DFT results

## CsH2N (P21/m)
DFT-PBEsol results
calculated band gap: 2.00 eV

## palladium monotelluride (Cmcm)
DFT (LDA) results
electronic density of states near the Fermi level (within about 0.4 eV): 0.511 states/eV per atom

## Cu$_{2}$AgPd$_{3}$ (P$\bar{3}$m1)
EAM (force field) results
frequency of the lowest Γ-point optical mode (negative values denote imaginary frequencies): 42.91 cm⁻¹

## 211 MAX phase AlTa$_{2}$C
MS-PBEl results
calculated band gap: 0.00 eV
experiment: band gap 0 eV (211 MAX phase, a metal, no gap)

## CdScLaHg (F$\bar{4}$3m)
DFT (LDA) results
electronic density of states near the Fermi level (within about 0.2 eV): 1.463 states/eV per atom
mean Fermi velocity ⟨v$_{F}$⟩: 2.095 10⁵ m/s

## CuAgY (I4mm)
PET-OMAD-S (machine-learned potential) results
frequency of the lowest Γ-point optical mode (negative values denote imaginary frequencies): 120.7 cm⁻¹

## In$_{3}$AlSi$_{2}$S$_{2}$ (C2)
evGW@r²SCAN results
calculated band gap: 1.79 eV

## La$_{4}$Ba$_{2}$S$_{5}$O$_{3}$ (Cm)
PBEsol+D3 results
remark: doubtful: it includes the strain energy of another functional's geometry
formation enthalpy: -2.60 eV per atom

## GaAuNi$_{2}$ (Cmmm)
DFT-PBEsol results
compression modulus: 187 GPa

## AgScSe$_{2}$ (R3m), uniaxial strain ∥ [0001]: +3%, transverse dimensions constant
LDA (VWN) results
calculated minimum direct energy gap: 0.996 eV

## Al$_{3}$Rh$_{2}$Ta (P4/mmm)
DFT-PBEsol results
formation enthalpy: -0.79 eV per atom

## Ta3MnS8 (R-3m)
rVV10 results
net spin moment: 0.17 Bohr magnetons per atom

## GaInTi$_{4}$ (C2/m)
MACE-MPA-0 (machine-learned potential) results
frequency of the lowest Γ-point optical mode (negative values denote imaginary frequencies): 78.39 cm⁻¹

## Ga$_{2}$Fr$_{2}$As$_{2}$O (C2/m)
DFT-HSE06 results
formation enthalpy: -0.85 eV per atom

## Rb$_{2}$H$_{2}$S (C2/c)
DFT-HSE06 results
calculated minimum direct energy gap: 4.424 eV

## Ca$_{2}$SeH$_{2}$ (I4/mmm)
RPA@r²SCAN results
formation enthalpy: -1.26 eV per atom

## BaP$_{3}$ (C2/m), (100) biaxial strain, ε = +3%
PBEsol on HSE06 bands+SOC results
μ$_{n}$ (directional avg., T = 300 K): 69.65 cm²/(V s)
average in-plane electron mobility at 300 K (strain plane): 80.24 cm²/(V s)
out-of-plane component of the electron mobility μ$_{n}$ under in-plane strain (300 K): 48.48 cm²/(V s)
Tr(μ$_{h}$)/3 at T = 300 K: 39.62 cm²/(V s)
in-plane averaged hole mobility μ$_{h}$ (strained plane, T = 300 K): 42.76 cm²/(V s)
hole mobility perpendicular to the strained plane at 300 K: 33.32 cm²/(V s)

## Al$_{2}$In$_{3}$P$_{2}$As$_{3}$ (R3m)
DFT-PBEsol results
mean atomic volume: 24.9 Å³/atom

## yttrium oxybromide (P4/nmm)
Hartree-Fock+SOC results
calculated minimum direct energy gap: 12.63 eV

## NbMo3S2Se6 (P3m1)
r²SCAN+D3(BJ) results
mean atomic volume: 20.2 Å³/atom

## Y$_{2}$SiS (R$\bar{3}$m)
DFT-r2SCAN results
formation enthalpy: -1.61 eV per atom

## Ra2ZrSnO6 (Fm-3m), -1% biaxial strain in the (001) plane
DFT-r2SCAN results
remark: without LO-TO splitting
ω$_{max}$(Γ): 752 cm⁻¹

## Nb2P4TaW (Fmm2)
DFT-PBEsol results
compression modulus: 217 GPa

## Al$_{3}$Ru$_{2}$ (I4/mmm), uniaxial strain ∥ [100]: +2%, transverse dimensions constant
r²SCAN-L results
electronic density of states near the Fermi level (within about 0.2 eV): 0.268 states/eV per atom
strain energy per atom: 5.222 meV/atom
applied uniaxial stress (σ > 0 for tension): 6.094 GPa

## LaCuAl2Ga (I4mm), +3% biaxial strain in the (001) plane
r²SCAN+SOC results
electronic density of states near the Fermi level (within about 0.2 eV): 0.295 states/eV per atom
strain energy per atom: 14.01 meV/atom
average in-plane normal stress (+ tensile, − compressive): 3.832 GPa

## CoFeLaP$_{2}$ (I$\bar{4}$m2)
DFT-HSE06 results
mean atomic volume: 15.4 Å³/atom

## diyttrium carbide electride (R$\bar{3}$m), +4.5% shear, axes [11$\bar{2}$0] and [1$\bar{1}$00]
DFT-PBEsol results
remark: without LO-TO splitting
ω$_{max}$(Γ): 408 cm⁻¹

## Hg$_{3}$CdTe$_{4}$ (Amm2)
SG4 results
calculated band gap: 0.00 eV

## SrHOBr (P3m1)
DFT-r2SCAN results
static dielectric constant ε$_{0}$: 7.9

## sodium lanthanum titanate (R3)
DFT-HSE06 results
calculated band gap: 3.84 eV

## Hg$_{2}$ZnTe$_{3}$ (I2$_{1}$2$_{1}$2$_{1}$)
DFT-r2SCAN results
remark: doubtful: the cell and its end members may not have kept one structure
mixing energy relative to ZnTe and HgTe in the P6422 structure: 10.12 meV/atom

## TiTaGaAl (Pmmm)
DFT-r2SCAN results
frequency of the lowest Γ-point optical mode (negative values denote imaginary frequencies): 152.4 cm⁻¹